First-principles data

Crystal; Space group; System; lab value; Theory; Result
Hg1 Mn1 S1 Se1; P3m1; -; -; GGA-PBEsol; cell volume per atom 24.9 Å³ per atom
Cd1 S1 Se4; Pmn2₁; -1.6% [100] uniaxial strain; -; MACE-MPA-0+D3(BJ) (machine-learned potential); "elastic strain energy 0.865 meV/atom; uniaxial normal stress (compression negative) -0.549 GPa"
AgAl₃ intermetallic; Pm3̄m; -; -; GGA-PBE; frequency of the lowest Γ-point optical mode (negative values denote imaginary frequencies) 88.40 1/cm
Bi1 Ga2 Sb3 Te9; -; atomically thin sheet, with the lattice vectors of InGa₂Sb₃Te₉; -; GGA-PBEsol; "avg. NN distance rNN 2.887 Å; vertical distance between the top and bottom atoms 7.193 Å; average nearest-neighbor distance at the 6-coordinate Bi site 3.080 Å"
calcium hafnium aluminum antimonide (CaHfAl₅Sb₅); Cm; biaxial ε∥ = +0.5%, (010) plane; -; GGA-PBE; calculated band-gap energy 0.00 eV
tantalum vanadium carbide (TaVC₂); P6̄m2; with the lattice vectors of TaNbC₂; -; RPBE; "electronic DOS in a window of about ±0.2 eV centered on the Fermi energy 0.582 states/eV per atom; mean Fermi speed 2.846 10⁵ m/s"
O8 Si3 Zr1; Immm; -; -; LAK; calculated band-gap energy 3.92 eV
S1 Se2 Sn5 Te2; Imm2; -; -; GGA-PBEsol; cell volume per atom 27.7 Å³ per atom
B3 Ga1 N2 P2; Imm2; -; -; DFT-LDA; calculated Eg^dir 1.754 eV
ordered Ge₁.₅Si₁.₅N₄; C2; +1.2% [100] uniaxial strain; -; GGA-PBE; average electron effective mass 0.34 mₑ
S2 Se1 Sn4 Te1; Pm; biaxial ε∥ = +0.5%, (100) plane; -; GLLB-SC; calculated band-gap energy 0.79 eV
MnRuAs; P-62m; -2% biaxial strain in the (0001) plane; -; MACE-MPA-0 (machine-learned potential); "elastic strain energy 8.729 meV/atom; average of the two in-plane principal stresses (tension taken as positive) -4.902 GPa"
silver aluminum gallium telluride (Ag₂AlGaTe₄); I4̄; -; -; WC; harmonic average of the effective mass of holes over crystal directions 0.163 mₑ
silicon carbide (SiC); F4̄3m; with the lattice vectors of GeC; "unstrained SiC (3C, F-43m): Debye temperature = 1200 K (quoted as acoustic-phonon Debye temperature, approximate); unstrained SiC (cubic, F-43m): longitudinal speed of sound = 11.2 km/s; unstrained SiC (phase not stated): transverse speed of sound = 7.6 km/s (macroscopically isotropic)"; MACE-MPA-0 (machine-learned potential); "longitudinal sound velocity vl (polycrystalline) 10.05 km s⁻¹; shear sound speed (polycrystalline) 6.941 km s⁻¹; θD from elastic constants 972.3 K"
C1 In1 N1 Zr1; P4/mmm; -; -; GGA-PBE; cell volume per atom 13.3 Å³ per atom
orthorhombic ZnSiN2; Pna21; -3% uniaxial strain along [001], other dimensions held; -; GLLB-SC; average electron effective mass 0.35 mₑ